Calculated properties

[PET-OMat-S (machine-learned potential)] Al4NiAgRu2 in No. 99 (remark: without LO-TO splitting): highest-frequency Γ mode without LO–TO splitting = 361 cm⁻¹
[PBEsol] HgSn2SeTe2 in No. 139 (remark: without LO-TO splitting): highest-frequency Γ mode without LO–TO splitting = 142 cm⁻¹
[PET-OMat-S (machine-learned potential)] CuCo3TiTa in No. 160 (remark: without LO-TO splitting): highest-frequency Γ mode without LO–TO splitting = 388 cm⁻¹
[MACE-MPA-0 (machine-learned potential)] Sc6AsP4Bi in C2/m (remark: without LO-TO splitting): highest-frequency Γ mode without LO–TO splitting = 314 cm⁻¹
[PBEsol] MnMgSe2 in No. 115 (remark: without LO-TO splitting): highest-frequency Γ mode without LO–TO splitting = 285 cm⁻¹
[MACE-MPA-0+D3(BJ) (machine-learned potential)] Cu2SrGeO4 in No. 154 (remark: without LO-TO splitting): highest-frequency Γ mode without LO–TO splitting = 639 cm⁻¹
[MACE-MPA-0 (machine-learned potential)] Bi2Cu2AuNi3 in No. 38 (remark: without LO-TO splitting): highest-frequency Γ mode without LO–TO splitting = 185 cm⁻¹
[PBEsol] Zr4N2O5 in No. 108, -2% biaxial strain in the (110) plane (remark: without LO-TO splitting): highest-frequency Γ mode without LO–TO splitting = 784 cm⁻¹